{"formula": "Ca2CuZn7", "sg": "P-4m2", "xc": "r2SCAN", "unscreened plasma energy of free electrons [eV]": 6.75, "least unscreened plasma energy over polarisations [eV]": 5.71, "lowest plasmon [eV]": 11.11, "plasmonic quality −ε1/ε2 at 633 nm": 2.2, "sunlight absorbed by an opaque piece [%]": 19, "daylight through a 10 nm film [%]": 38}
{"formula": "C6H9N2O5P", "sg": "Cc, monoclinic", "xc": "r²SCAN+rVV10", "electron density of states mass [m_e]": 8.2, "effective density of conduction states at 300 K [per cm³]": 5.9e+20, "distance to the next conduction band [eV]": 0.00, "hole mass [m_e]": 12, "hole density of states mass [m_e]": 13, "effective density of valence states at 300 K [per cm³]": 1.1e+21}
{"formula": "CoSe5Ta2", "sg": "Cmcm, orthorhombic", "xc": "r²SCAN+rVV10", "sizes of spin moments (with spin-orbit coupling, Co) [μB]": 1.27, "net spin moment (with spin-orbit coupling) [μB per formula unit]": 0.79}
{"formula": "Br6InSmSr", "sg": "P-31c, trigonal", "xc": "r²SCAN+rVV10", "electrons per atom (filled shells, Sm 5d)": 1.7, "electrons per atom (filled shells, In 5s)": 2.0, "band centre from the valence band top (filled shells, In 5s) [eV]": -2.26, "electrons per atom (filled shells, In 5p)": 0.8, "electrons per atom (filled shells, Br 4p)": 5.5, "band centre from the valence band top (filled shells, Br 4p) [eV]": -2.44}
{"formula": "MgRh2Sc4Zn", "sg": "R-3m, rhombohedral", "xc": "r2SCAN", "resistivity times mean free path along worst axis [×10⁻¹⁶ Ω m²]": 16.1}
{"formula": "As2NiY2", "sg": "P63/mmc, hexagonal", "xc": "r2SCAN", "formation energy [eV/atom]": -1.42}
{"formula": "K3LaS6U2", "sg": "C2/m, monoclinic", "xc": "HSE06", "theoretical band gap [eV]": 0.83}
{"formula": "Ca2Rh5Si2Sn", "sg": "P4/mbm, tetragonal", "xc": "r2SCAN", "states at the Fermi level per eV per atom of its element (Ca 3d)": 0.067, "states at the Fermi level per eV per atom of its element (Rh 4d)": 0.26, "states at the Fermi level per eV per atom of its element (Sn 5s)": 0.054, "states at the Fermi level per eV per atom of its element (Sn 5p)": 0.23, "states at the Fermi level per eV per atom of its element (Si 3p)": 0.10}